DFT results

lutetium oxyfluoride (R$\bar{3}$m) by HSE06 -> calculated energy gap 6.97 eV
Co3Ni4Pt (P2/m) by HSE06 -> calculated energy gap 0.00 eV
CdSnBr$_{6}$ (R$\bar{3}$) by HSE06 -> calculated energy gap 1.97 eV
Fe$_{5}$BiSe$_{4}$ (Immm) by HSE06 (remark: not the ground state) -> calculated energy gap 0.00 eV